| Formula | Symmetry | Case | Method | Thermoelectric power (TEP) at 300 K with doping of 1e+18 per cubic centimetre [μV/K] | Thermoelectric power (TEP) at 300 K with doping of 1e+19 per cubic centimetre [μV/K] | Thermoelectric power (TEP) at 300 K with doping of 1e+20 per cubic centimetre [μV/K] |
|---|---|---|---|---|---|---|
| CaAg₂S₂ | P3̄m1, trigonal | free carriers (electrons) | HSE06 + SOC | -299 | -126 | -34 |